DFT results

rev-vdW-DF2 predicts that a single Nb adatom on θ-TaN(0001), with a full layer of NH in the places of the next N (remark: an idealized termination) has a shortest adatom–H bond length at the saddle point of the hop with the lowest activation energy of 1.84 Å, an adatom z coordinate at the saddle point of the easiest hop, with the clean surface's topmost atom at z = 0 of 0.25 Å, a q_Bader at the saddle point of the easiest hop of 1.84 e and a magnitude of the adatom's Hirshfeld spin moment at the transition state of the lowest-barrier hop of 0.00 μB.
r2SCAN+rVV10 predicts that a single Pd adatom on Si(100)-(2×1), with one H on each dimer atom has a shortest adatom–H bond length at the saddle point of the hop with the lowest activation energy of 1.94 Å, an adatom z coordinate at the saddle point of the easiest hop, with the clean surface's topmost atom at z = 0 of -0.75 Å, a q_Bader at the saddle point of the easiest hop of -0.29 e and a magnitude of the adatom's Hirshfeld spin moment at the transition state of the lowest-barrier hop of 0.00 μB.